ordered Sb$_{2}$SSe$_{1.5}$Te$_{0.5}$ (#6) / HSE06+D3(BJ) / calculated E$_{g}$: 0.5 eV